the ligand exchange Mo(N(CH3)2)4(g) + SiH2I2(g) → Mo(N(CH3)2)3I(g) + SiH2IN(CH3)2(g) was studied in transition-state theory with Eckart tunneling on r2SCAN-D4//ωB97X-D3(BJ) (remark: not checked against measurements; part of the path wasn't followed, so the barrier may be higher; one step's saddle wasn't found in DFT; overstated, as the saddle lies below the reactants), where its log₁₀[k_∞(100 °C)/(cm³ molec⁻¹ s⁻¹)] equals -21.3, its log₁₀[k_∞(200 °C)/(cm³ molec⁻¹ s⁻¹)] equals -20.4, its log₁₀[k_∞(300 °C)/(cm³ molec⁻¹ s⁻¹)] equals -19.8 and its log₁₀[k_∞(400 °C)/(cm³ molec⁻¹ s⁻¹)] equals -19.3.

Within DFT (r2SCAN), interstitial Li adjacent to a substitutional Si dopant (Li_i–Si_Ge) in diamond-cubic Ge (space group Fd-3m, No. 227) (at the measured lattice, charge +1, C2v symmetry, local vibrational mode: the highest of 6, shared by the defect's Si and Li) is found to have an isotope shift Δω of the harmonic mode frequency for the ⁶Li defect relative to the ⁷Li defect of 16.3 cm-1 and a change in harmonic wavenumber when the defect's silicon-28 atom is replaced by silicon-30 of -5.0 cm-1.

Within r2SCAN+rVV10, a single Nb atom adsorbed on Pd(100) (remark: this method missed its lab check on barriers; the adatom is metastable, as it's lower once it enters or rearranges the surface; the slab's magnetism may be an artefact) is found to have an activation energy for adatom hopping along the easiest direction of 1.816 eV and an energy barrier for the exchange mechanism with a surface atom of 0.245 eV.

Within PBEsol on HSE06 geometries, an Y atom occupying a Zr lattice site adjacent to a C atom occupying an O lattice site (YZr–CO) in m-ZrO2 (charge +2, spin 1/2, on the O site with 3 Zr at a mean 2.09 Å, about C1 symmetry, nucleus: Zr with 6 O at 2.07 to 2.24 Å and 1 C at 2.31 Å, 2.31 Å from the atom with the most spin) (remark: the isotropic part is numerically unsure by about 3 MHz; the isotropic part lacks core polarization) is found to have an isotropic hyperfine parameter a for zirconium-91 of -7.14 MHz.